rev-vdW-DF2 predicts that the band of the umbrella of CH3 bonded to C (3 modes per cell) at the reacting site after the step O-HfCl3* + tBuOH → O-HfCl2(OtBu)* + HCl (earlier: HfCl4 binds at O-H and loses Cl as HCl) on α-cristobalite SiO2(101) surface with 4.9 single silanol groups per nm² (supercell cross-section 1.6 nm²) (remark: such values missed their lab check in r2SCAN+rVV10; the product may have lower forms) has a harmonic wavenumber (intensity-weighted mean) of 1355 cm-1.

rev-vdW-DF2 gives the band of the scissor of CH2 bonded to two C (one mode per cell) at the reacting site after the step O-H* + Ru(EtCp)(dmpd) → O-Ru(EtCp)* + Hdmpd (dmpd = 2,4-dimethylpentadienyl) on hydroxylated m-HfO2(-111) surface (OH coverage: 2.3 nm⁻² terminal, 2.3 nm⁻² bridging) (supercell cross-section 1.3 nm²) (remark: such values missed their lab check in r2SCAN+rVV10; the product may have lower forms) a harmonic wavenumber of 1410 cm-1.

PBEsol predicts that the band of the symmetric Mo-N stretch of NH bonded to two Mo and N (mixed with the skeletal bend at NH bonded to two Mo and N; one mode per cell) at the reacting site after the step N2H4 → NHNH2* + H* (N2H4 dissociates at a bond to H) on bare Mo(110) surface (supercell cross-section 1.1 nm²) (remark: such values missed their lab check in r2SCAN+rVV10; the product may have lower forms) has a harmonic wavenumber of 504 cm-1.

PBEsol gives the band of the scissor of SiH2 bonded to Cl and Si (one mode per cell) at the reacting site after the step SiH2Cl2(g) → SiH2Cl* + Cl* (at two neighbouring top atoms (bare Si and bare Si)) on otherwise H-terminated Si(111) (supercell cross-section 1.2 nm²) (remark: the product may have lower forms) a harmonic wavenumber of 872 cm-1.

rev-vdW-DF2 gives the band of the scissor of NH2 bonded to Si (3 modes per cell) at the reacting site before the step N-H* + RuCp2 → N-Ru(C5H5)* + CpH on (0001)-oriented β-Si3N4 with 6.0 NH2 and 6.0 NH surface species per nm² (supercell cross-section 1.5 nm²) (remark: such values missed their lab check in r2SCAN+rVV10) a harmonic wavenumber (intensity-weighted mean) of 1480 cm-1.

PBEsol gives the band of the rock of CH3 bonded to Si (the highest in wavenumber of 3 such; 3 modes per cell) at the reacting site after the step O-H* + SiMe3(NMe2) → O-SiMe3* + HNMe2 on Si0.5Ge0.5(100) with OH on the Si atom and H on the Ge atom of every dimer, alternating sides along the row (supercell cross-section 1.2 nm²) (remark: one random arrangement of the alloy; the product may have lower forms) a harmonic wavenumber (intensity-weighted mean) of 837 cm-1.

PBEsol predicts that the band of the bend of OH bonded to two Al (the highest in wavenumber of 4 such; one mode per cell) at the reacting site after the step O-SiMe3* + ZnEt2 → O-ZnEt* + SiMe3Et (earlier: SiMe3(NMe2) binds at O-H and loses NMe2 as HNMe2) on hydroxylated (0001) surface of α-Al2O3 at a bridging OH coverage of 15.3 nm⁻² (supercell cross-section 1.4 nm²) (remark: such values missed their lab check in r2SCAN+rVV10; another conformer than in r2SCAN+rVV10; the product may have lower forms) has a harmonic wavenumber of 980 cm-1.

PBEsol predicts that the band of the in-plane vibration of H bonded to three Ru (the higher in wavenumber of 2 such; 2 modes per cell) at the reacting site after the step H2 → H* + H* (H2 dissociates at a bond to H) on Ru(0001), with a quarter layer of O in hcp hollows (2×2) (supercell cross-section 1.0 nm²) (remark: such values missed their lab check in r2SCAN+rVV10; the product may have lower forms) has a harmonic wavenumber (intensity-weighted mean) of 822 cm-1.